PBEsol run on TaTi₄C₅ in I4/m, tetragonal finished: volume = 10.1 Å³/atom